Simulation summary

At the r2SCAN+rVV10 level, a vertical CdI2/PtSe2 heterostructure of monolayers shows a binding energy of 11.41 meV/Å², a spacing of 3.659 Å and an interface dipole of -0.125 eV.

According to r2SCAN+rVV10, a vertical Mo0.75W0.25S2/MoSi2N4 heterostructure of monolayers has a binding energy of 20.17 meV/Å², a spacing of 3.333 Å and an interface dipole of 0.124 eV.

According to r2SCAN+rVV10, a vertical antimonene/HfS2 heterostructure of monolayers (remark: unreliable, as it has next to no gap) has a binding energy of 12.80 meV/Å², a spacing of 3.55 Å and an interface dipole of -0.195 eV.